formula  symmetry  functional  min. optical phonon freq. at Γ (imag. as negative) [1/cm]
Ir₈Ni  I4/mmm  N12  105.4
BaTlAs  P3m1  PET-OMat-S (machine-learned potential)  75.39